DFT results

Task: estimate the r2SCAN ΔSCF on r2SCAN+rVV10 geometries result for a surface Co atom (bonded to 9 Co, and to Cl of the adsorbate; 0.1 Å above the adsorbate-free surface's top heavy atom; one of 9 alike) beside reacted PCl3 (split into P (on Co) and 3 × Cl (on Co)) on clean Co(0001) (coverage 1.19 per nm²) (remark: its lab check passed, but had no case like this; its calibration, in a metal, may not carry over; other products may be lower; about the mean of a spin-split line).
Answer: Co 2p3/2 BE (vs. E_F, one-point calibration to experiment) 778.27 eV

Task: estimate the PBEsol ΔSCF on r2SCAN+rVV10 geometries result for a Co atom (in C11H10Co2O5; bonded to 5 C and Co) of the adsorbed product of the step CCTBA → CO* + C11H10Co2O5* (CCTBA dissociates at its Co-C bond) on pristine monoclinic HfO2(-111) (coverage 0.76 per nm²) (remark: its lab check passed, but had no case like this; its calibration, in a metal, may not carry over; the product may have lower forms; less sure for a transition metal in a compound).
Answer: Co 2p3/2 BE (vs. E_vac of the adsorbate-free surface, one-point calibration to experiment) 786.16 eV